{"compound": "RbPuSbO₆", "space_group": "Imma", "method": "r2SCAN", "largest sphere-integrated spin magnetic moment [μ_B]": 2.03, "average spin splitting in the highest 1 eV of occupied states [eV]": 0.018, "mean spin-splitting energy over the first 1 eV of the unoccupied bands [eV]": 0.014, "altermagnetic stabilisation energy, min E_other − min E_AM [meV per magnetic atom]": 1.3}